Computed values

| crystal | symmetry | case | functional | remark | IP [eV] | lab value |
|---|---|---|---|---|---|---|
| Hf2SnS6 | - | neutral hafnium monovacancy in a sheet, cell size N_atoms = 36 | HISS | - | 7.50 | - |
| KC2N5H4O6 | P1 | sheet, 2 layers | r²SCAN+D3(BJ) | doubtful | 5.59 | - |
| Al5P4Sb | I-4 | (100) surface, 8.8 Å film | DFT-PBEsol | - | 4.78 | - |
| ordered Hf0.5Ti0.5S0.5Se1.5 | Pm | nanosheet, thickness of 3 layers | DFT-r2SCAN | - | 5.65 | - |
| AgCrTe2 | R-3m | (11-20) surface, 7.9 Å film | r²SCAN+rVV10 | - | 5.11 | - |
| CaBi2S4 | - | sheet | WC | - | 6.48 | - |
| Na4SnSe4 | P-421c | (001) surface, 10.9 Å film | TM | - | 5.71 | - |
| ordered CdSn0.5Ge0.5P2(1 0 0) surface | I-4 | d_slab = 8.7 Å | DFT-r2SCAN | - | 5.13 | - |
| ordered W0.4Mo0.6S0.4Se1.6 | - | nanosheet | DFT-PBEsol | - | 5.36 | - |
| PbO2 | Pnnm | (001) surface, 8.5 Å film | DFT-PBEsol | - | 6.53 | - |
| Sc6AlN7(0 0 1) surface | C2/m | d_slab = 13.8 Å | DFT-HSE06 | - | 4.15 | - |
| MoTe2 | P-6m2 | sheet, 1 layer | LAK | - | 4.89 | MoTe2 (P63/mmc): ionisation energy 4.9 eV ((0001) face, photoemission) |